formula, case, theory, remark, result
Pd diffusion in bulk hcp Ru, -, PBEsol, the same calculation in r2SCAN missed its lab check, "Arrhenius activation energy for diffusion, including any point-defect formation term 5.29 eV"
F diffusion along the Σ3 (111)[1-10] symmetric tilt grain boundary in fcc Cu, -, r²SCAN, this method missed its lab check, sum of migration energy along [1-10] and any defect formation energy 1.08 eV; sum of migration energy along [11-2] and any defect formation energy 1.08 eV; activation energy in the easiest direction minus the bulk value -0.02 eV; difference between grain-boundary and bulk activation energies plus segregation energy (lowest-barrier direction) -0.02 eV
Cl diffusion along the coincidence interface of W(001) with TiN(001), "matched at 8:9 surface cells, rotated by 45°, TiN strained by -0.2% and -0.2%", RPBE, the same calculation in r2SCAN missed its lab check; an idealized interface; may depend on the cell's width, sum of migration energy along [-100] and any defect formation energy 2.61 eV; activation energy in the easiest direction minus the bulk value -1.26 eV; difference between grain-boundary and bulk activation energies plus segregation energy (lowest-barrier direction) -5.00 eV
Al diffusion along the fcc Ir Σ3[1-10](112) STGB, -, RPBE, the same calculation in r2SCAN missed its lab check, sum of migration energy along [1-10] and any defect formation energy 2.68 eV; sum of migration energy along [11-1] and any defect formation energy 2.93 eV
diffusion of Ru along the fcc Rh Σ5 (310)[001] symmetric tilt GB, -, RPBE, the same calculation in r2SCAN missed its lab check, sum of migration energy along [001] and any defect formation energy 1.35 eV
B diffusion along the Σ3 (110) twist grain boundary in bcc W, -, r²SCAN, this method missed its lab check, sum of migration energy along [1-12] and any defect formation energy 2.04 eV; sum of migration energy along [1-1-1] and any defect formation energy 2.57 eV; activation energy in the easiest direction minus the bulk value 0.35 eV; difference between grain-boundary and bulk activation energies plus segregation energy (lowest-barrier direction) -1.30 eV
B diffusion along the Σ11 (332)[1-10] symmetric tilt grain boundary in bcc Mo, -, PBEsol, the same calculation in r2SCAN missed its lab check, sum of migration energy along [1-10] and any defect formation energy 2.21 eV; sum of migration energy along [11-3] and any defect formation energy 0.88 eV; activation energy in the easiest direction minus the bulk value -0.35 eV; difference between grain-boundary and bulk activation energies plus segregation energy (lowest-barrier direction) -2.69 eV
Mn diffusion along the coincidence interface of Rh(111) with β-Si3N4(0001), "matched at 25:3 surface cells, rotated by 30°, Si3N4 strained by 2% and 2%", PBEsol, the same calculation in r2SCAN missed its lab check; an idealized interface, sum of migration energy along [-101] and any defect formation energy 3.00 eV; sum of migration energy along [1-21] and any defect formation energy 3.00 eV; activation energy in the easiest direction minus the bulk value -0.91 eV; difference between grain-boundary and bulk activation energies plus segregation energy (lowest-barrier direction) -1.17 eV
Si diffusion along the coincidence interface of Cu(111) with Si-terminated 3C-SiC(111), "13:9 surface unit cells, twist angle 13.9°, in-plane strain in SiC of -1.4% and -1.4%", RPBE, the same calculation in r2SCAN missed its lab check; an idealized interface, sum of migration energy along [-101] and any defect formation energy 1.77 eV; sum of migration energy along [1-21] and any defect formation energy 1.77 eV
B diffusion along the coincidence interface of Mo(001) with TiN(001), "matched at 8:9 surface cells, rotated by 45°, TiN strained by -0.7% and -0.7%", r²SCAN, this method missed its lab check; an idealized interface, sum of migration energy along [010] and any defect formation energy 1.71 eV; sum of migration energy along [-100] and any defect formation energy 1.71 eV; activation energy in the easiest direction minus the bulk value 0.42 eV; difference between grain-boundary and bulk activation energies plus segregation energy (lowest-barrier direction) -2.54 eV
C diffusion along the Ru(0001)/N-terminated TiN(111) coincidence interface, "16:13 surface unit cells, twist angle 13.9°, in-plane strain in TiN of 0.3% and 0.3%", RPBE, the same calculation in r2SCAN missed its lab check; an idealized interface, sum of migration energy along [2-1-10] and any defect formation energy 1.24 eV; sum of migration energy along [01-10] and any defect formation energy 1.24 eV; activation energy in the easiest direction minus the bulk value -0.16 eV; difference between grain-boundary and bulk activation energies plus segregation energy (lowest-barrier direction) -0.44 eV
Al diffusion along the coincidence interface of Rh(111) with Al-terminated α-Al2O3(0001), "3:1 surface unit cells, twist angle 30°, in-plane strain in Al2O3 of -2.2% and -2.2%", RPBE, the same calculation in r2SCAN missed its lab check; an idealized interface; the cell's two interfaces act on each other across the thin layer, sum of migration energy along [-101] and any defect formation energy 1.66 eV; sum of migration energy along [1-21] and any defect formation energy 1.66 eV; activation energy in the easiest direction minus the bulk value -1.55 eV; difference between grain-boundary and bulk activation energies plus segregation energy (lowest-barrier direction) -1.90 eV
Cl diffusion along the coincidence interface of Cu(111) with O-terminated α-quartz SiO2(0001), "4:1 surface unit cells, twist angle 0°, in-plane strain in SiO2 of 2.8% and 2.8%", RPBE, the same calculation in r2SCAN missed its lab check; an idealized interface, sum of migration energy along [-101] and any defect formation energy 1.49 eV; sum of migration energy along [1-21] and any defect formation energy 1.49 eV
O diffusion along the coherent interface of Ir(111) with Ru(0001), "1:1 coincidence cell, rotation angle 0°, Ru strained by 0.5% and 0.5%", PBEsol, the same calculation in r2SCAN missed its lab check; an idealized interface, sum of migration energy along [-101] and any defect formation energy 1.57 eV; sum of migration energy along [1-21] and any defect formation energy 1.57 eV; activation energy in the easiest direction minus the bulk value -1.08 eV; difference between grain-boundary and bulk activation energies plus segregation energy (lowest-barrier direction) -1.87 eV
O diffusion along the coincidence interface of Mo(110) with N-terminated wurtzite AlN(000-1), "6:5 surface unit cells, twist angle 19.5°, in-plane strain in AlN of 1.4% and -0.6%", r²SCAN, this method missed its lab check; an idealized interface, sum of migration energy along [-111] and any defect formation energy 2.15 eV; sum of migration energy along [1-12] and any defect formation energy 2.15 eV